DFT results

With HSEsol, we obtain for Ag2GaAlSe4 in No. 82 a heat of formation of -0.66 eV atom⁻¹.

Calculations on FeIr4Ga3 in No. 146 with r2SCAN yield a net magnetization of 0.56 Bohr magnetons per atom.

With r2SCAN, we obtain for Eu2BeSi3 in P63/mmc a mass density of 5.43 g/cc, an energy relative to competing phases of 69 meV per atom, an atomisation energy per atom of 4.21 eV atom⁻¹ and a total DOS at the Fermi energy of 0.63 per eV per atom.

With r²SCAN+rVV10, we obtain for Na4Ag2MnCl8 in No. 12 (remark: the magnetic order is undecided) a largest atom-resolved magnetic moment of 4.46 μB, a magnetisation μ0M of 0.00 T and an energetic preference for ferromagnetism over the lowest-lying alternative ordering of 0.0 meV per magnetic atom.

With derived from a search for surface states (r²SCAN+rVV10), we obtain for PbI2 in Cccm (remark: may differ on a face or cut of like energy) a semilocal Eg(surface)/Eg(bulk) of 100 %.

Calculations on a (001) slab of Ta35MoN18 in No. 8 with r2SCAN yield a γ_surf of 2.97 J/m².

Calculations on ZrTa3N6 in P1 with r2SCAN yield an atomic volume of 13.2 Å³/atom.

Calculations on Cs2SiSe4 in No. 12 with r2SCAN yield a stabilisation energy of the self-trapped hole relative to the delocalised hole of 0.25 eV and an energy of the self-trapped hole level above the valence band maximum of 0.78 eV.

Calculations on InAlSi2Se6 in No. 140 with HSE06 yield a computed lowest direct bandgap of 2.16 eV.

Calculations on TlGa3(BO3)4 in No. 167 with r²SCAN+rVV10 yield a bulk modulus of 197 GPa.

With r2SCAN, we obtain for Mn5Ge in No. 65 (remark: the magnetic order is undecided) a largest atom-resolved magnetic moment of 3.72 μB, a magnetisation μ0M of 0.33 T and an abs(P(EF)) of 2 %.

Calculations on TiBe2C2 in No. 164 with r2SCAN yield a mass density of 3.68 g/cc, an energy relative to competing phases of 8 meV per atom, an atomisation energy per atom of 6.06 eV atom⁻¹ and a total DOS at the Fermi energy of 0.10 per eV per atom.